{"compound": "Ta₂Al", "space_group": "I4/mmm", "method": "HSE", "volume [Å³/atom]": 17.3}
{"compound": "D022 VAl3", "space_group": "I4/mmm", "system": "-1% biaxial strain in the (110) plane", "method": "GGA-PBEsol", "density of states within about 0.2 eV of the Fermi level [states/eV per atom]": 0.246, "mean Fermi velocity [10⁵ m/s]": 2.006, "energy relative to the unstrained cell [meV/atom]": 3.140, "mean in-plane stress, positive in tension [GPa]": -3.494}
{"compound": "HgZn₃S₂Se₂", "space_group": "R3m", "method": "r²SCAN", "volume [Å³/atom]": 22.6}
{"compound": "ScNiBi₂", "space_group": "P4/nmm", "system": "lattice fixed to that of GdNiBi₂", "method": "GGA-PBEsol", "mean distance to the nearest neighbour [Å]": 2.870, "mean distance from the Sc site to its 13 nearest neighbours [Å]": 3.247}
{"compound": "C₂H₆Zn", "space_group": "P2₁/c", "method": "HSE06+D3", "mean electron effective mass [m_e]": 0.62}
{"compound": "WNiCoCu", "space_group": "F-43m", "method": "MGGAC", "mean Fermi velocity [10⁵ m/s]": 3.371, "spin polarisation near the Fermi level [%]": 44.79}
{"compound": "YVO4", "space_group": "I41/amd", "system": "+1% biaxial strain in the (100) plane", "method": "GGA-PBEsol", "hole mass (harmonic mean over directions) [m_e]": 4.224, "energy relative to the unstrained cell [meV/atom]": 2.421, "mean in-plane stress, positive in tension [GPa]": 3.118}
{"compound": "CaInPb", "space_group": "P6₃/mmc", "system": "at 2 gigapascals", "method": "r2SCAN+SOC", "density of states within about 0.2 eV of the Fermi level [states/eV per atom]": 0.399}